Calculated properties

an O vacancy close to the o-HfO2(100)/a-SiO2 heterointerface (1.9 Å into the amorphous SiO2 from interface 1, total charge 0, reaction: Si-Si + H2 → Si-H + H-Si) was studied in HSE06 hybrid DFT (remark: one path at one site in one model; may include a change elsewhere in the stack; not checked against measurements), where its energy of the initial state with respect to the neutral site plus free H2 equals 0.23 eV and its transition-state energy relative to the isolated neutral site and gas-phase H2 equals 2.64 eV.
The band of the antisymmetric C-H stretch of CH3 bonded to three Ru (2 modes per cell) at the reacting site before the step Me* → CH2* + H* (earlier: Me is adsorbed alone) on adsorbate-free Ru(0001) (1.0 nm² cell) was studied in r2SCAN+rVV10 (remark: such values missed their lab check in r2SCAN+rVV10), where its ω_harm (intensity-weighted mean) equals 2839 cm⁻¹, its Morse estimate of the anharmonic vibrational wave number equals 2693 cm⁻¹ and its vibrational wavenumber in the harmonic approximation with hydrogen exchanged for deuterium equals 2095 cm⁻¹.
The etch reaction LaCl3(s) + 3 NH3(g) → La(NH2)3(g) + 3 HCl(g) of crystalline LaCl3 (P63/m) was studied in RPBE//r2SCAN+rVV10 (remark: only r2SCAN+rVV10 has a lab check's verdict), where its energy change of the overall reaction per etched atom equals 5.87 eV.
polar orthorhombic ZrO2 with Ce substituting for 12.5% of the cations (clamped to the polar phase's (111) plane at -2% biaxial strain, in its own lowest orientation, one quasi-random Zr28Ce4O64 cell) was studied in r2SCAN+rVV10, where its unit-cell volume per cation site equals 34.18 Å3 and its mean biaxial stress (tension positive) equals -7.1 GPa.
Within harmonic transition-state theory on optB88-vdW//rev-vdW-DF2, the surface reaction cyclo[C(CH2CH3)CH2CH2CHCH]* → EtCpH* + H* over the (100) facet of Ir (EtCpH: 1-ethylcyclopentadiene) (remark: the same calculation in rev-vdW-DF2 missed its lab check on barriers) is found to have a 200 °C forward rate constant, log10(k/s⁻¹) of 12.1, a 300 °C forward rate constant, log10(k/s⁻¹) of 12.3, a 400 °C forward rate constant, log10(k/s⁻¹) of 12.4 and a lg(k_rev/s⁻¹) at 300 °C, site-normalised, unit coverages of 4.5.
The recoil ejection of SiI from the surface of slab of Si(100)-(2×1) with each dimer atom capped by one H and 1.7 caps per nm² subsequently exchanged for I (kick along the outward normal to the group SiI as a whole, which has 3 Si-Si bonds to the surface and whose Si lies 2.28 Å below the highest atom, 1.18 nm² cell at 0 K, one trajectory after a recoil of 31.24 eV, the departing fragment being the kicked atoms with any ligands that hung on them, less any that have broken away) was studied in r2SCAN molecular dynamics, where its peak restoring force F_max on the ejecting fragment equals 4.56 eV/Å and its elevation gain of the outgoing fragment where the pull-back force peaks equals 1.23 Å.
the Si–O cleavage of Si(CH3)2(OH)–OSiH3 by the HO2⁻ anion in water, with the O–O bond of the anion intact, as a cluster model of low-k organosilicate (3 further explicit waters, etchant at 1 mol/L, associative path) was studied in PBE0-D3(BJ)/SMD//B3LYP-D4 (remark: this method missed its lab check), where its G_rel of the reactant complex (RC) at 25 °C, with the infinitely separated reactants set to zero equals -6.8 kJ/mol, its activation free energy from the separated reactants to the first transition state (Si–O bond formation) at 25 °C equals 47.0 kJ/mol, its Gibbs energy of the addition intermediate at 25 °C measured from the isolated reactants equals 40.8 kJ/mol, its Gibbs energy of the Si–O cleavage transition state (TS2) at 25 °C measured from the reactants at infinite separation equals 60.0 kJ/mol and its ΔGPC relative to isolated reactants (T = 25 °C) equals 4.9 kJ/mol.
Within RPBE ΔSCF on r2SCAN+rVV10 geometries, an F atom (bonded to C; one of 7 alike) of intact adsorbed octafluorocyclobutane on bare C54-phase TiSi2(001) (coverage 0.64 per nm²) (remark: its lab check passed, but had no case like this; the thin slab distorts; the surface is metastable, as it has a lower form; at best metastable, as a reacted form is lower; a charge-transfer final state, so the main line may lie higher) is found to have a F 1s binding energy (referenced to the Fermi level, calibrated to one measured line) of 688.70 eV.
Within optB86b-vdW on r2SCAN geometries, Zr migration by the vacancy mechanism in W (Pm-3n) (on W's site, paired with a vacancy of W) (remark: not checked against measurements) is found to have an energy barrier for migration parallel to [100] of 3.57 eV, an upper limit on the migration energy for diffusion in all three dimensions of 3.79 eV, a highest transition-state energy among the impurity hops, referenced to the ground-state impurity–vacancy complex of 0.14 eV and an impurity–vacancy binding energy (positive if attractive) of 0.69 eV.
a near-interface Si vacancy, SiO2 on the polar faces of 4H SiC, model no. 3 (0.6 Å into the 4H-SiC from interface 1, the Si face, (0001), of 4H-SiC against SiO2, at a site bonded to 3 C + 1 O, Fermi level at the VBM of 4H-SiC, against Si) was studied in HISS (remark: one site in one model; the defect moves or rebonds away from this site; includes a wider rearrangement of the stack; its rebonding leaves an atom further out short of a bond; a broken-symmetry spin state; not checked against measurements), where its E_form(q = +1) equals 5.22 eV.
Within LAK on r2SCAN geometries, an In atom (bonded to 7 O at 2.13 to 2.59 Å) in amorphous indium gallium zinc oxide with an atomic ratio of In:Ga:Zn = 1:2:1 (defect-free, quenched sample 5) (remark: such values missed their lab check, which had only other elements; a learned potential made the glass; the sign means little, as η is near 1) is found to have a C_Q (e²qQ/h) of ¹¹⁵In of -196 MHz.
Ca on the Y site in cubic yttrium sesquioxide (charge 0, spin 1/2, on the Y site with 6 O at a mean 2.28 Å, about C1 symmetry, nucleus: O with 3 Y at 2.24 to 2.28 Å and 1 Ca at 2.37 Å, 2.96 Å from the atom with the most spin) was studied in PBEsol on HSE06 geometries (remark: a lower, rearranged state exists), where its isotropic ¹⁷O HFCC equals -1.91 MHz, its uniaxial hyperfine constant b of the oxygen-17 nucleus (A∥ = a + 2b) equals -7.60 MHz, its oxygen-17 quadrupole coupling constant (QCC) equals 1.03 MHz and its N↑ − N↓ in the atom's Voronoi cell equals 0.051 electrons.